PBE gives the (10-10) surface of InAlN2 [R-3m] (4.5 Å film) a work function of 4.53 eV. PET-OMat-S (machine-learned potential) gives Ge8NiTiW2 [Pm] a bulk modulus of 114 GPa.